Simulation summary

formula & symmetry & system & functional & remark & ⁵¹V anisotropic hyperfine coupling constant b (A_∥ = A_iso + 2b) [MHz] \\
\hline
boron nitride & F-43m & vanadium on the B site, charge 0, spin 1, about Td symmetry, nucleus: V with 4 N at 1.83 Å, part of the defect and with the most spin & HSE06 & transition-metal guests' couplings missed their lab check; the orbital term is left out, and may be large & 0.00 \\